Within LDA, B2 AlCo in Pm-3m (remark: doubtful: it includes the strain energy of another functional's geometry) is found to have a ΔE_mix vs. Fm-3m Al and Fm-3m Co of -691.3 meV per atom.
Within LDA, L12 AlCo3 (remark: doubtful: it includes the strain energy of another functional's geometry) is found to have a ΔE_mix vs. Fm-3m Al and Fm-3m Co of -219.0 meV per atom.